Formula & measured & Method & Density [g/cm³] & Energy above competing phases [meV/atom] & Cohesive energy [eV/atom] \\
\hline
triclinic bismuth tantalate & BiTaO4 (phase not stated): density = 9.149 g/cm³ (from XRD lattice parameters) & r²SCAN+rVV10 & 9.36 & 5 & 6.15 \\